Relaxed structures from a DFT study of CH2NCH adsorbed on Pt(111)

They can include metastable forms and reference structures, such as a clean host or a free molecule. Learned potentials proposed many of the starting structures, and made any amorphous part.

A slab (C2H3NPt76), relaxed in rev-vdW-DF2 with the first 38 atoms held:
82
Lattice="12.1874 0 0 -6.0937 10.5546 0 0 0 25" pbc="T T F"
Pt 0 0 6
Pt 4.811 0.555 6
Pt 9.622 1.111 6
Pt 2.245 1.667 6
Pt 7.056 2.222 6
Pt -0.321 2.777 6
Pt 4.49 3.333 6
Pt 9.301 3.889 6
Pt 1.924 4.444 6
Pt 6.735 5 6
Pt -0.641 5.555 6
Pt 4.169 6.111 6
Pt -3.207 6.666 6
Pt 1.604 7.222 6
Pt 6.414 7.777 6
Pt -0.962 8.333 6
Pt 3.849 8.888 6
Pt -3.528 9.444 6
Pt 1.283 9.999 6
Pt 3.207 0.37 8.283
Pt 8.018 0.926 8.283
Pt 0.641 1.481 8.283
Pt 5.452 2.037 8.283
Pt 10.263 2.592 8.283
Pt 2.886 3.148 8.283
Pt 7.697 3.703 8.283
Pt 0.321 4.259 8.283
Pt 5.132 4.814 8.283
Pt -2.245 5.37 8.283
Pt 2.566 5.925 8.283
Pt 7.377 6.481 8.283
Pt 0 7.036 8.283
Pt 4.811 7.592 8.283
Pt -2.566 8.147 8.283
Pt 2.245 8.703 8.283
Pt -5.132 9.258 8.283
Pt -0.321 9.814 8.283
Pt 4.49 10.369 8.283
Pt 1.605 0.184 10.539
Pt 11.223 1.297 10.536
Pt 3.854 1.851 10.542
Pt 1.28 2.963 10.535
Pt 3.534 4.623 10.536
Pt 0.958 5.738 10.536
Pt 5.781 6.283 10.53
Pt -1.602 6.851 10.542
Pt 3.209 7.402 10.538
Pt -4.166 7.957 10.536
Pt 0.645 8.524 10.537
Pt 5.454 9.068 10.539
Pt -1.916 9.633 10.537
Pt 2.889 10.187 10.538
Pt 6.433 0.759 10.569
Pt 8.658 2.42 10.597
Pt 6.111 3.498 10.577
Pt -1.298 4.069 10.566
Pt 8.353 5.169 10.573
Pt 0.012 0.004 12.831
Pt 4.811 0.557 12.83
Pt 9.644 1.101 12.821
Pt 2.254 1.675 12.83
Pt -0.305 2.78 12.829
Pt 4.482 3.349 12.834
Pt 1.927 4.455 12.829
Pt 6.729 5.029 12.824
Pt -0.629 5.565 12.835
Pt 4.172 6.122 12.829
Pt -3.203 6.688 12.832
Pt 1.61 7.226 12.83
Pt 6.42 7.788 12.829
Pt -0.956 8.34 12.832
Pt 3.856 8.889 12.832
Pt -3.523 9.455 12.829
Pt 1.291 9.992 12.832
Pt 7.05 2.222 13.005
Pt 9.325 3.915 12.996
C 7.268 2.368 14.993
C 9.203 3.828 15.108
H 10.176 3.435 15.441
H 9.077 4.87 15.439
H 6.527 1.805 15.578
N 8.159 3.031 15.569

A slab (C2H3NPt76), relaxed in rev-vdW-DF2 with the first 38 atoms held:
82
Lattice="12.1874 0 0 -6.0937 10.5546 0 0 0 25" pbc="T T F"
Pt 0 0 6
Pt 4.811 0.555 6
Pt 9.622 1.111 6
Pt 2.245 1.667 6
Pt 7.056 2.222 6
Pt -0.321 2.777 6
Pt 4.49 3.333 6
Pt 9.301 3.889 6
Pt 1.924 4.444 6
Pt 6.735 5 6
Pt -0.641 5.555 6
Pt 4.169 6.111 6
Pt -3.207 6.666 6
Pt 1.604 7.222 6
Pt 6.414 7.777 6
Pt -0.962 8.333 6
Pt 3.849 8.888 6
Pt -3.528 9.444 6
Pt 1.283 9.999 6
Pt 3.207 0.37 8.283
Pt 8.018 0.926 8.283
Pt 0.641 1.481 8.283
Pt 5.452 2.037 8.283
Pt 10.263 2.592 8.283
Pt 2.886 3.148 8.283
Pt 7.697 3.703 8.283
Pt 0.321 4.259 8.283
Pt 5.132 4.814 8.283
Pt -2.245 5.37 8.283
Pt 2.566 5.925 8.283
Pt 7.377 6.481 8.283
Pt 0 7.036 8.283
Pt 4.811 7.592 8.283
Pt -2.566 8.147 8.283
Pt 2.245 8.703 8.283
Pt -5.132 9.258 8.283
Pt -0.321 9.814 8.283
Pt 4.49 10.369 8.283
Pt 1.616 0.201 10.538
Pt 6.429 0.719 10.539
Pt 11.241 1.303 10.536
Pt 3.861 1.847 10.536
Pt 8.664 2.401 10.535
Pt 6.101 3.514 10.538
Pt -1.274 4.07 10.534
Pt 8.34 5.186 10.53
Pt -1.597 6.851 10.536
Pt -4.166 7.961 10.528
Pt 5.463 9.075 10.539
Pt -1.904 9.621 10.532
Pt 2.894 10.177 10.535
Pt 1.308 2.997 10.584
Pt 3.529 4.63 10.574
Pt 0.976 5.737 10.56
Pt 5.74 6.291 10.603
Pt 3.208 7.398 10.573
Pt 0.671 8.48 10.585
Pt 0.032 0.019 12.835
Pt 4.834 0.553 12.834
Pt 9.639 1.112 12.83
Pt 2.266 1.689 12.838
Pt 7.084 2.205 12.834
Pt -0.327 2.769 12.841
Pt 4.531 3.305 12.816
Pt 9.314 3.878 12.829
Pt 6.819 4.971 12.845
Pt -0.695 5.552 12.813
Pt -3.192 6.681 12.836
Pt 6.492 7.828 12.846
Pt -0.974 8.354 12.845
Pt 3.881 8.921 12.813
Pt -3.501 9.466 12.825
Pt 1.303 9.989 12.843
Pt 4.361 6.132 12.902
Pt 1.892 4.434 12.953
Pt 1.564 7.229 12.953
C 2.081 5.873 14.398
N 3.454 6.028 14.725
H 1.411 5.793 15.269
C 3.93 6.082 15.917
H 5.004 6.202 16.059
H 3.255 6.006 16.776

A slab (C2H3NPt76), relaxed in rev-vdW-DF2 with the first 38 atoms held:
82
Lattice="12.1874 0 0 -6.0937 10.5546 0 0 0 25" pbc="T T F"
Pt 0 0 6
Pt 4.811 0.555 6
Pt 9.622 1.111 6
Pt 2.245 1.667 6
Pt 7.056 2.222 6
Pt -0.321 2.777 6
Pt 4.49 3.333 6
Pt 9.301 3.889 6
Pt 1.924 4.444 6
Pt 6.735 5 6
Pt -0.641 5.555 6
Pt 4.169 6.111 6
Pt -3.207 6.666 6
Pt 1.604 7.222 6
Pt 6.414 7.777 6
Pt -0.962 8.333 6
Pt 3.849 8.888 6
Pt -3.528 9.444 6
Pt 1.283 9.999 6
Pt 3.207 0.37 8.283
Pt 8.018 0.926 8.283
Pt 0.641 1.481 8.283
Pt 5.452 2.037 8.283
Pt 10.263 2.592 8.283
Pt 2.886 3.148 8.283
Pt 7.697 3.703 8.283
Pt 0.321 4.259 8.283
Pt 5.132 4.814 8.283
Pt -2.245 5.37 8.283
Pt 2.566 5.925 8.283
Pt 7.377 6.481 8.283
Pt 0 7.036 8.283
Pt 4.811 7.592 8.283
Pt -2.566 8.147 8.283
Pt 2.245 8.703 8.283
Pt -5.132 9.258 8.283
Pt -0.321 9.814 8.283
Pt 4.49 10.369 8.283
Pt 11.221 1.301 10.543
Pt -1.292 4.052 10.54
Pt 8.34 5.179 10.536
Pt 0.965 5.732 10.521
Pt 5.786 6.31 10.537
Pt -1.603 6.839 10.527
Pt 3.213 7.415 10.528
Pt -4.156 7.978 10.534
Pt 0.644 8.515 10.537
Pt 5.472 9.094 10.54
Pt -1.91 9.633 10.544
Pt 2.896 10.192 10.533
Pt 1.631 0.223 10.59
Pt 6.425 0.75 10.552
Pt 3.869 1.848 10.598
Pt 8.615 2.4 10.604
Pt 1.302 2.946 10.573
Pt 6.097 3.515 10.566
Pt 3.555 4.627 10.558
Pt 0.033 0.025 12.846
Pt 9.637 1.119 12.848
Pt -0.324 2.786 12.842
Pt 9.276 3.876 12.845
Pt 1.886 4.494 12.811
Pt 6.765 5.058 12.827
Pt -0.643 5.539 12.826
Pt 4.185 6.22 12.835
Pt -3.194 6.658 12.829
Pt 1.62 7.224 12.835
Pt 6.445 7.822 12.836
Pt -0.945 8.253 12.835
Pt 3.881 8.921 12.834
Pt -3.501 9.434 12.836
Pt 1.357 9.952 12.816
Pt 4.9 0.385 12.857
Pt 4.44 3.53 12.857
Pt 2.304 1.681 13.009
Pt 6.983 2.223 13.042
C 5.561 1.627 14.4
N 4.513 2.504 14.609
C 3.219 2.027 14.932
H 5.936 1.087 15.286
H 2.599 2.802 15.395
H 3.215 1.058 15.451

A slab (C2H3NPt76), relaxed in rev-vdW-DF2 with the first 38 atoms held:
82
Lattice="12.1874 0 0 -6.0937 10.5546 0 0 0 25" pbc="T T F"
Pt 0 0 6
Pt 4.811 0.555 6
Pt 9.622 1.111 6
Pt 2.245 1.667 6
Pt 7.056 2.222 6
Pt -0.321 2.777 6
Pt 4.49 3.333 6
Pt 9.301 3.889 6
Pt 1.924 4.444 6
Pt 6.735 5 6
Pt -0.641 5.555 6
Pt 4.169 6.111 6
Pt -3.207 6.666 6
Pt 1.604 7.222 6
Pt 6.414 7.777 6
Pt -0.962 8.333 6
Pt 3.849 8.888 6
Pt -3.528 9.444 6
Pt 1.283 9.999 6
Pt 3.207 0.37 8.283
Pt 8.018 0.926 8.283
Pt 0.641 1.481 8.283
Pt 5.452 2.037 8.283
Pt 10.263 2.592 8.283
Pt 2.886 3.148 8.283
Pt 7.697 3.703 8.283
Pt 0.321 4.259 8.283
Pt 5.132 4.814 8.283
Pt -2.245 5.37 8.283
Pt 2.566 5.925 8.283
Pt 7.377 6.481 8.283
Pt 0 7.036 8.283
Pt 4.811 7.592 8.283
Pt -2.566 8.147 8.283
Pt 2.245 8.703 8.283
Pt -5.132 9.258 8.283
Pt -0.321 9.814 8.283
Pt 4.49 10.369 8.283
Pt 11.23 1.29 10.536
Pt 8.655 2.404 10.535
Pt 1.292 2.95 10.53
Pt 6.094 3.517 10.543
Pt -1.281 4.069 10.537
Pt 3.532 4.623 10.536
Pt 8.341 5.188 10.537
Pt 0.964 5.735 10.54
Pt 5.78 6.3 10.539
Pt -1.601 6.854 10.537
Pt 3.208 7.406 10.539
Pt 0.638 8.518 10.537
Pt 5.456 9.072 10.541
Pt 2.881 10.185 10.536
Pt 1.619 0.167 10.573
Pt 6.394 0.734 10.571
Pt 3.864 1.834 10.576
Pt -4.154 7.977 10.563
Pt -1.93 9.638 10.598
Pt -0.007 0.015 12.831
Pt 9.623 1.121 12.829
Pt 2.233 1.692 12.823
Pt 7.07 2.236 12.832
Pt -0.32 2.788 12.829
Pt 4.493 3.358 12.836
Pt 9.308 3.894 12.83
Pt 1.929 4.454 12.829
Pt 6.741 5.007 12.832
Pt -0.636 5.555 12.832
Pt 4.174 6.124 12.829
Pt -3.201 6.663 12.829
Pt 1.614 7.226 12.831
Pt 6.418 7.781 12.833
Pt -0.946 8.318 12.822
Pt 3.857 8.896 12.83
Pt 1.301 10 12.831
Pt 4.826 0.574 13.001
Pt -3.545 9.437 13
C 4.631 0.413 14.992
C -3.42 9.538 15.111
H -3.327 8.495 15.449
H -4.381 9.964 15.44
H 5.385 0.962 15.574
N -2.355 10.308 15.57

A slab (C2H3NPt76), relaxed in rev-vdW-DF2 with the first 38 atoms held:
82
Lattice="12.1874 0 0 -6.0937 10.5546 0 0 0 25" pbc="T T F"
Pt 0 0 6
Pt 4.811 0.555 6
Pt 9.622 1.111 6
Pt 2.245 1.667 6
Pt 7.056 2.222 6
Pt -0.321 2.777 6
Pt 4.49 3.333 6
Pt 9.301 3.889 6
Pt 1.924 4.444 6
Pt 6.735 5 6
Pt -0.641 5.555 6
Pt 4.169 6.111 6
Pt -3.207 6.666 6
Pt 1.604 7.222 6
Pt 6.414 7.777 6
Pt -0.962 8.333 6
Pt 3.849 8.888 6
Pt -3.528 9.444 6
Pt 1.283 9.999 6
Pt 3.207 0.37 8.283
Pt 8.018 0.926 8.283
Pt 0.641 1.481 8.283
Pt 5.452 2.037 8.283
Pt 10.263 2.592 8.283
Pt 2.886 3.148 8.283
Pt 7.697 3.703 8.283
Pt 0.321 4.259 8.283
Pt 5.132 4.814 8.283
Pt -2.245 5.37 8.283
Pt 2.566 5.925 8.283
Pt 7.377 6.481 8.283
Pt 0 7.036 8.283
Pt 4.811 7.592 8.283
Pt -2.566 8.147 8.283
Pt 2.245 8.703 8.283
Pt -5.132 9.258 8.283
Pt -0.321 9.814 8.283
Pt 4.49 10.369 8.283
Pt 11.244 1.284 10.531
Pt 8.67 2.394 10.536
Pt 1.303 2.942 10.532
Pt 6.1 3.499 10.542
Pt -1.27 4.072 10.536
Pt 3.541 4.603 10.538
Pt 8.352 5.174 10.526
Pt 0.972 5.723 10.538
Pt 5.781 6.279 10.532
Pt 3.21 7.393 10.534
Pt 5.466 9.059 10.539
Pt 2.903 10.17 10.518
Pt 1.624 0.16 10.564
Pt 6.415 0.724 10.552
Pt 3.875 1.813 10.585
Pt -1.578 6.878 10.601
Pt -4.153 7.955 10.551
Pt 0.621 8.501 10.582
Pt -1.918 9.625 10.58
Pt 9.664 1.104 12.83
Pt 2.246 1.671 12.837
Pt 7.1 2.223 12.831
Pt -0.299 2.758 12.829
Pt 9.331 3.867 12.831
Pt 1.945 4.429 12.836
Pt 6.744 4.974 12.83
Pt -0.613 5.517 12.84
Pt 4.189 6.087 12.832
Pt -3.216 6.598 12.814
Pt 1.649 7.181 12.83
Pt 6.409 7.737 12.827
Pt 3.887 8.859 12.835
Pt 1.402 9.991 12.782
Pt -6.089 10.549 12.836
Pt 4.827 0.605 12.949
Pt 4.503 3.333 12.851
Pt -3.583 9.404 12.912
Pt -0.949 8.296 13.006
C -0.842 9.932 14.485
N -1.706 9.058 15.021
C -3.098 9.259 14.953
H 0.102 10.074 15.038
H -3.652 8.42 15.387
H -3.391 10.239 15.362
